Calculations on LaScBiAlO6 (R3) with AM05 yield an alloy formation enthalpy from the R-3 parent compounds La2BiAlO6 and Sc2BiAlO6 of 22.98 meV atom⁻¹.